Computed values

| formula | symmetry | method | result |
|---|---|---|---|
| C22H18Cr2HgO10 | P-1 | r2SCAN+rVV10 | main component V$_{zz}$ of the EFG tensor at Hg -59.8 ×10²¹ V/m²; EFG asymmetry (Hg) 0.06 |
| Co$_{2}$Pt | Pnma, No. 62 | DFT (r2SCAN) | main component V$_{zz}$ of the EFG tensor at Pt 4.75 ×10²¹ V/m²; EFG asymmetry (Pt) 0.38 |
| La3Pt2Si3 | Cmcm | DFT (r2SCAN) | main component V$_{zz}$ of the EFG tensor at Pt 48.5 ×10²¹ V/m²; EFG asymmetry (Pt) 0.07 |
| Ti$_{5}$Rh$_{4}$Pt | P4/mmm, No. 123 | DFT (r2SCAN) | main component V$_{zz}$ of the EFG tensor at Pt -6.43 ×10²¹ V/m²; EFG asymmetry (Pt) 0.00 |
| Zr$_{5}$PtZn$_{4}$ | P4/mmm, No. 123 | DFT (r2SCAN) | main component V$_{zz}$ of the EFG tensor at Pt -18.1 ×10²¹ V/m²; EFG asymmetry (Pt) 0.00 |
| La4RhIr2 | C2/m | DFT (r2SCAN) | main component V$_{zz}$ of the EFG tensor at Ir -23.6 ×10²¹ V/m²; EFG asymmetry (Ir) 0.07; magnitude of C$_{Q}$(Ir) 465 MHz; highest NQR transition frequency for Ir 233 MHz |
| AlIrNiY2 | No. 44 | DFT (r2SCAN) | main component V$_{zz}$ of the EFG tensor at Ir -28.6 ×10²¹ V/m²; EFG asymmetry (Ir) 0.88; magnitude of C$_{Q}$(Ir) 564 MHz; highest NQR transition frequency for Ir 316 MHz |
| Pd$_{2}$PtB | Imm2, No. 44 | DFT (r2SCAN) | main component V$_{zz}$ of the EFG tensor at Pt -5.37 ×10²¹ V/m²; EFG asymmetry (Pt) 0.13 |
| FePt2Be | P4/mmm | DFT (r2SCAN) | main component V$_{zz}$ of the EFG tensor at Pt 8.35 ×10²¹ V/m²; EFG asymmetry (Pt) 0.00 |
| NaCu2HgCl6 | C2/c | r2SCAN+U+rVV10 | main component V$_{zz}$ of the EFG tensor at Hg -31.7 ×10²¹ V/m²; EFG asymmetry (Hg) 0.15; magnitude of C$_{Q}$(Hg) 296 MHz; highest NQR transition frequency for Hg 149 MHz |
| LaPd4Au2 | I4/mmm | DFT (r2SCAN) | main component V$_{zz}$ of the EFG tensor at La -1.69 ×10²¹ V/m²; magnitude of C$_{Q}$(La) 8.41 MHz; highest NQR transition frequency for La 1.80 MHz |
| gold monosulfide | C2/c, No. 15 | DFT (r2SCAN) | main component V$_{zz}$ of the EFG tensor at Au -31.6 ×10²¹ V/m²; EFG asymmetry (Au) 0.82; magnitude of C$_{Q}$(Au) 418 MHz; highest NQR transition frequency for Au 231 MHz |
| Fe$_{2}$IrPt | P4/mmm, No. 123 | DFT (r2SCAN) | main component V$_{zz}$ of the EFG tensor at Fe 0.03 ×10²¹ V/m²; main component V$_{zz}$ of the EFG tensor at Ir 5.88 ×10²¹ V/m²; EFG asymmetry (Ir) 0.00; magnitude of C$_{Q}$(Ir) 116 MHz; highest NQR transition frequency for Ir 58.0 MHz; main component V$_{zz}$ of the EFG tensor at Pt 7.29 ×10²¹ V/m² |
| Ni$_{2}$RhPt | P4/mmm, No. 123 | DFT (r2SCAN) | main component V$_{zz}$ of the EFG tensor at Pt 8.92 ×10²¹ V/m²; EFG asymmetry (Pt) 0.00 |
| Zr$_{2}$AuAl$_{2}$ | P4/mbm, No. 127 | DFT (r2SCAN) | main component V$_{zz}$ of the EFG tensor at Au -3.48 ×10²¹ V/m²; EFG asymmetry (Au) 0.00 |
| Mn$_{2}$Co$_{2}$IrPtGa$_{2}$ | P$\bar{4}$m2, No. 115 | DFT (r2SCAN) | main component V$_{zz}$ of the EFG tensor at Ir -0.81 ×10²¹ V/m²; EFG asymmetry (Ir) 0.00 |